With MACE-MPA-0+D3(BJ) (machine-learned potential), we obtain for Sn₄GeS₄Se₆ (space group P3m1, #156) a G_VRH of 17.29 GPa, a Young's modulus (Voigt–Reuss–Hill average) of 44.21 GPa, a second-order elastic constant C11 of 100.3 GPa, a second-order elastic constant C12 of 41.18 GPa, a second-order elastic constant C13 of 10.21 GPa and a second-order elastic constant C33 of 32.98 GPa.